| crystal | system | method | remark | binding energy of the Ta 4f7/2 photoemission line (zero at the Fermi level, calibrated using one measured line) [eV] | binding energy offset of the tantalum 4f7/2 photoemission peak from the substrate's own peak [eV] |
|---|---|---|---|---|---|
| bare (110)-oriented tantalum surface | surface Ta atom (bonded to 10 Ta, and to Cl and Si of the adsorbate; 0.1 Å above the adsorbate-free surface's top heavy atom) beside the adsorbed product of the step SiH2Cl* → SiH2* + Cl* (earlier: SiH2Cl2 dissociates at its bond to Cl), θ = 0.81 nm⁻² | RPBE ΔSCF on r2SCAN+rVV10 geometries | its lab check passed, but had no case like this; the product may have lower forms | 22.04 | 0.47 |